Task: estimate the r2SCAN+SOC result for the (010) Ga5Cu2Ba surface in Immm (d_slab = 10.6 Å).
Answer: average DOS within approximately ±0.2 eV of the Fermi level 0.311 states/eV per atom

Task: estimate the HSE06 result for the (100) AlIn2Zr surface in I4/mmm (d_slab = 10.3 Å) (remark: doubtful).
Answer: average DOS within approximately ±0.2 eV of the Fermi level 0.459 states/eV per atom

Q: What does r2SCAN give for the (100) AlNi5Pt6 surface in C2/m (d_slab = 19.4 Å)?
A: The average DOS within approximately ±0.2 eV of the Fermi level is 0.831 states/eV per atom, the spin polarization around the Fermi energy is -55.59 % and the maximum spin magnetic moment on a single atom is 0.984 μB.

Q: What does HSE06 give for the (110) Zr4ScN5 surface in I4/m (d_slab = 5.1 Å)?
A: The average DOS within approximately ±0.2 eV of the Fermi level is 0.248 states/eV per atom.

Task: estimate the r2SCAN result for the (101) Ni4Pt5Co4 surface in I4/m (d_slab = 10.2 Å).
Answer: average DOS within approximately ±0.2 eV of the Fermi level 0.811 states/eV per atom, spin polarization around the Fermi energy -61.73 % and maximum spin magnetic moment on a single atom 2.231 μB

Q: What does r2SCAN give for the (100) surface of Mn2Fe5Co in I4mm (5.9 Å film)?
A: The average DOS within approximately ±0.2 eV of the Fermi level is 0.756 states/eV per atom, the spin polarization around the Fermi energy is -60.37 % and the maximum spin magnetic moment on a single atom is 3.926 μB.

Q: What does r2SCAN+SOC give for CuAgYLa in F-43m?
A: The average DOS within approximately ±0.2 eV of the Fermi level is 0.685 states/eV per atom and the Fermi-surface average of vF is 4.229 10⁵ m/s.

Task: estimate the PBEsol result for a slab cut parallel to the (100) plane of manganese aluminum (slab thickness of about 8 Å, indexed in the ordered cell, Al atoms nearest the surface replaced with In).
Answer: average DOS within approximately ±0.2 eV of the Fermi level 0.791 states/eV per atom, spin polarization around the Fermi energy -25.98 % and maximum spin magnetic moment on a single atom 2.443 μB

Task: estimate the HSE06 result for the (10-11) Zr3O2 surface in R-3c (d_slab = 6.9 Å).
Answer: average DOS within approximately ±0.2 eV of the Fermi level 0.585 states/eV per atom

Task: estimate the r2SCAN result for the (10-10) In3Sb2 surface in P-3m1 (d_slab = 12.7 Å) (remark: doubtful).
Answer: average DOS within approximately ±0.2 eV of the Fermi level 0.312 states/eV per atom

Task: estimate the PBEsol result for the (010) HfFe2Si2 surface in Pbcm (d_slab = 10.4 Å) (remark: doubtful).
Answer: average DOS within approximately ±0.2 eV of the Fermi level 0.613 states/eV per atom, spin polarization around the Fermi energy -7.95 % and maximum spin magnetic moment on a single atom 1.304 μB

Q: What does HSE06 give for Nb8W in I4/mmm?
A: The average DOS within approximately ±0.2 eV of the Fermi level is 1.075 states/eV per atom.